Within rev-vdW-DF2//r2SCAN+rVV10, the reaction [C12H28NSi]* + Hf(NMe2)4 → NMe2* + [C12H28NSi]Hf(NMe2)3* (Hf(NMe2)4 = tetrakis(dimethylamido)hafnium) at a full inhibitor layer of (dimethylamino)dimethyl(octyl)silane (bound by SiMe2(nOct)(NMe2) → SiC12H28N* + ½ H2; 1.3 per nm²) on Cu(111) (clean surface) (1.48 nm² cell) (remark: not checked against measurements; an unconfirmed saddle) is found to have a saddle-point energy relative to the isolated reactants of 1.25 eV and an activation energy Ea referenced to the adsorbed state of 1.93 eV. Within optB88-vdW//r2SCAN+rVV10, the reaction C6H6N* + H2O → aniline + OH* at a full inhibitor layer of aniline (bound by aniline → C6H6N* + ½ H2; 2.0 per nm²) on Co(0001) (clean surface) (1.47 nm² cell) (remark: r2SCAN+rVV10 missed its lab check on layers' densities and losses; an unconfirmed saddle; the reference surface isn't in its lowest form; the saddle covers only part of the step; the top comes before the co-reactant splits) is found to have a saddle-point energy relative to the isolated reactants of -0.48 eV. Within optB88-vdW//r2SCAN+rVV10, the reaction [C2H3O2]* + Ru(C6H6)(chd) → [C2H3O2]Ru(C6H6)* + chd (Ru(C6H6)(chd) = (benzene)(1,3-cyclohexadiene)ruthenium) at a full inhibitor layer of acetic acid (bound by AcOH → C2H3O2* + ½ H2; 5.6 per nm²) on bare TiN(100) (1.78 nm² cell) (remark: not checked against measurements; a higher saddle may lie on the way; from a constrained structure, not a true saddle; the constraint may raise the top) is found to have a saddle-point energy relative to the isolated reactants of 3.68 eV and an activation energy Ea referenced to the adsorbed state of 4.37 eV. The reaction O-H* + Hf(NMe2)4 → O-Hf(NMe2)3* + HNMe2 (Hf(NMe2)4 = tetrakis(dimethylamido)hafnium) at a full inhibitor layer of (dimethylamino)trimethylsilane (bound by SiMe3(NMe2) + H* → SiC3H9* + C2H7N; 2.0 per nm²) on β-Si3N4(0001) with 6.0 OH and 6.0 NH per nm² (1.50 nm² cell) was studied in ωB97M-V//r2SCAN+rVV10 (remark: not checked against measurements; from a constrained structure, not a true saddle; the slab has a lower form), where its saddle-point energy relative to the isolated reactants equals 0.45 eV, its activation energy Ea referenced to the adsorbed state equals 1.06 eV and its ΔE‡ shift of the TS level by the inhibitor (inhibited − uninhibited, best site on each) equals 1.31 eV. The reaction [C4H12NSi]* + Mo(cht)(CO)3 → [C4H12NSi]Mo(cht)(CO)2* + CO (Mo(cht)(CO)3 = tricarbonyl(cycloheptatriene)molybdenum) at a full inhibitor layer of bis(dimethylamino)dimethylsilane (bound by SiMe2(NMe2)2 + H* → SiC4H12N* + C2H7N; 1.8 per nm²), less one molecule per cell, on OH-terminated amorphous Al2O3 (7.2 OH nm⁻²) (1.11 nm² cell) was studied in HSE06-D3(BJ)//r2SCAN+rVV10 (remark: not checked against measurements; from a constrained structure, not a true saddle; one patch of a glass that a learned potential made; the constraint may raise the top; the slab has a lower form), where its saddle-point energy relative to the isolated reactants equals 0.74 eV and its activation energy Ea referenced to the adsorbed state equals 1.87 eV. The reaction Ru(EtCp)(NC4H4) → Ru(EtCp)* + NC4H4* (Ru(EtCp)(NC4H4) = (ethylcyclopentadienyl)(pyrrolyl)ruthenium) at a full inhibitor layer of acetic acid (bound by AcOH → C2H3O2* + ½ H2; 7.6 per nm²), less one molecule per cell, on bare Ru(0001) (1.57 nm² cell) was studied in rev-vdW-DF2//r2SCAN+rVV10 (remark: not checked against measurements; a surface atom is drawn up, over an unknown barrier; an inhibitor lifts off the surface, over an unknown barrier; from a constrained structure, not a true saddle; includes a rearrangement of the surface; the inhibitors move aside, over an unknown barrier), where its saddle-point energy relative to the isolated reactants equals 6.74 eV, its activation energy Ea referenced to the adsorbed state equals 7.26 eV and its ΔE‡ shift of the TS level by the inhibitor (inhibited − uninhibited, best site on each) equals 9.91 eV. The reaction Hf(NMe2)4 → C8H23HfN4* + H* (by C-H scission; Hf(NMe2)4 = tetrakis(dimethylamido)hafnium) at a full inhibitor layer of benzaldehyde (bound by benzaldehyde → C7H5O* + ½ H2; 2.0 per nm²), less one molecule per cell, on W(110) (clean surface) (1.48 nm² cell) was studied in r2SCAN+rVV10 (remark: not checked against measurements), where its saddle-point energy relative to the isolated reactants equals -1.76 eV, its activation energy Ea referenced to the adsorbed state equals 0.74 eV, its ΔE‡ shift of the TS level by the inhibitor (inhibited − uninhibited, best site on each) equals 1.86 eV and its reaction energy to the adsorbed products, relative to the separated reactants equals -3.30 eV. Within rev-vdW-DF2//r2SCAN+rVV10, the reaction O-H* + AlMe2(OiPr) → O-AlMe(OiPr)* + CH4 (AlMe2(OiPr) = isopropoxodimethylaluminium) at a full inhibitor layer of acetic acid (bound by AcOH + OH* → C2H3O2* + H2O; 3.4 per nm²) on OH-terminated amorphous SiO2 (4.1 OH nm⁻²) (1.45 nm² cell) (remark: not checked against measurements; an unconfirmed saddle; one patch of a glass that a learned potential made; the slab has a lower form) is found to have a saddle-point energy relative to the isolated reactants of -0.14 eV, an activation energy Ea referenced to the adsorbed state of 1.12 eV and a ΔE‡ shift of the TS level by the inhibitor (inhibited − uninhibited, best site on each) of 0.88 eV. The reaction O-[C3H9Si]* + MoCl5 → O-MoCl4* + [C3H9Si]Cl at a full inhibitor layer of (dimethylamino)trimethylsilane (bound by SiMe3(NMe2) + H* → SiC3H9* + C2H7N; 3.0 per nm²) on m-ZrO2(-111) hydroxylated with 4.5 bridging OH nm⁻² (1.33 nm² cell) was studied in optB88-vdW//r2SCAN+rVV10 (remark: not checked against measurements; a higher saddle may lie on the way; a surface atom is drawn up, over an unknown barrier; an unconfirmed saddle; other bonds change too), where its saddle-point energy relative to the isolated reactants equals 0.09 eV and its activation energy Ea referenced to the adsorbed state equals 0.65 eV. Within PBE0-D3(BJ) on r2SCAN+rVV10 geometries, the reaction Si-C + HF → Si-F + H-C of one molecule with one Si-C bond in non-crystalline SiC hydrogenated to 42 at.% H (cell formula Si40C44H60) (at one 1.91 Å bond picked for a low product, with the attacked Si bonded to 1 H and 3 C, and the leaving C to 1 H and 3 Si at angles of 101°, 103° and 131° to the bond) (remark: barely checked against measurements; the glass is a bond-switching model; probably about 0.2 eV too low, to judge by coupled cluster on molecules) is found to have a transition-state energy relative to the gas-phase molecule and pristine glass of 1.32 eV and a barrier height from the molecule's lowest-energy configuration adjacent to the bond of 1.53 eV. Within optB88-vdW//r2SCAN+rVV10, the reaction Mo(PhEt)2 → C16H19Mo* + H* (by C-H scission; Mo(PhEt)2 = bis(ethylbenzene)molybdenum) at a full inhibitor layer of acetylacetone (enol) (bound by Hacac → C5H7O2* + ½ H2; 3.3 per nm²) on Mo(110) (clean surface) (1.54 nm² cell) (remark: not checked against measurements) is found to have a saddle-point energy relative to the isolated reactants of 1.54 eV, an activation energy Ea referenced to the adsorbed state of 2.48 eV, a ΔE‡ shift of the TS level by the inhibitor (inhibited − uninhibited, best site on each) of 4.41 eV and a reaction energy to the adsorbed products, relative to the separated reactants of 0.66 eV. Within r2SCAN+rVV10, the reaction O-H* + HfCpCl3 → O-Hf(C5H5)Cl2* + HCl (HfCpCl3 = trichloro(cyclopentadienyl)hafnium) at a full inhibitor layer of bis(dimethylamino)dimethylsilane (bound by SiMe2(NMe2)2 + H* → SiC4H12N* + C2H7N; 1.7 per nm²), less one molecule per cell, on OH-terminated amorphous HfO2 (6.7 OH nm⁻²) (1.19 nm² cell) (remark: not checked against measurements; from a constrained structure, not a true saddle; one patch of a glass that a learned potential made) is found to have a saddle-point energy relative to the isolated reactants of -0.83 eV, an activation energy Ea referenced to the adsorbed state of 0.48 eV and a ΔE‡ shift of the TS level by the inhibitor (inhibited − uninhibited, best site on each) of 0.38 eV. Within r2SCAN+rVV10, the reaction Ru(tmm)(CO)3 → Ru(tmm)(CO)2* + CO* (Ru(tmm)(CO)3 = tricarbonyl(trimethylenemethane)ruthenium) at a full inhibitor layer of (dimethylamino)trimethylsilane (bound by SiMe3(NMe2) → SiC5H14N* + ½ H2; 0.9 per nm²) on bare Pnma-NiSi(010) (b < a, c) (1.13 nm² cell) (remark: not checked against measurements; the slab has a lower form) is found to have a saddle-point energy relative to the isolated reactants of -0.90 eV, an activation energy Ea referenced to the adsorbed state of 0.25 eV, a ΔE‡ shift of the TS level by the inhibitor (inhibited − uninhibited, best site on each) of 0.58 eV and a reaction energy to the adsorbed products, relative to the separated reactants of -1.92 eV. The reaction NH3(g) → NH2* + H* (dissociative adsorption; NH2 goes to the Si atom and H to the Ge atom) at neighbouring atoms of two dimers in one row (bare Si and bare Ge) on unpassivated, adsorbate-free Si(001) surface, 2×1 (2.36 nm² cell) was studied in rev-vdW-DF2//r2SCAN+rVV10 (remark: r2SCAN+rVV10 missed its lab check on barriers; a state with two lone dangling bonds may have a lower, spin-polarized form), where its energy of the transition state above the separated reactants equals -0.41 eV and its reverse activation barrier Ea(rev) equals 0.85 eV. Within rev-vdW-DF2//r2SCAN+rVV10, the reaction [C4H9S]* + MoCl5 → Cl* + [C4H9S]MoCl4 at a full inhibitor layer of butanethiol (bound by BuSH + OH* → C4H9S* + H2O; 3.1 per nm²) on OH-terminated amorphous Ta2O5 (4.7 OH nm⁻²) (1.27 nm² cell) (remark: not checked against measurements; a higher saddle may lie on the way; from a constrained structure, not a true saddle; one patch of a glass that a learned potential made; other bonds change too; the products lie above the transition state; the slab has a lower form) is found to have a saddle-point energy relative to the isolated reactants of -1.06 eV.